When IrAl(110)/α-quartz SiO2(0001) CSL heterointerface (O-terminated SiO2) with interstitial B (1.27 nm² of interface per solute atom, surface cell ratio 10:6, relative rotation 0°, residual SiO2 strain 1.4% / -0.6%) is calculated with DFT-r2SCAN (remark: not checked against measurements; an idealized interface, with no sites tried inside the SiO2; the partner has distorted; the host has moments that may be an artifact), the minimum segregation energy over all sites, referenced to an interstitial site in bulk IrAl (negative = attractive) is -5.89 eV.